DFT results

Calculations on (001)-oriented polar orthorhombic Hf0.5Zr0.5O2 (space group Pca2_1) between short-circuited (0001)-oriented rhenium electrodes (8 cation planes thick, ordered alloy, hcp Re strained to fit the film, abrupt single-domain model, polarization counted from cubic fluorite, at the interface that the polarization points toward) with r2SCAN+rVV10 (remark: not checked against measurements; the electrode is strained by up to 5.5%) yield a number of contacts per unit area between film O and electrode Re atoms of 7.6 per nm², a shortest distance from a film oxygen atom to an electrode rhenium atom of 2.16 Å, a mean separation of film O and electrode Re atoms in contact across the interface of 2.16 Å, a number of contacts per unit area between film Hf and electrode Re atoms of 15.1 per nm², a shortest distance from a film hafnium atom to an electrode rhenium atom of 2.88 Å and a mean separation of film Hf and electrode Re atoms in contact across the interface of 3.23 Å.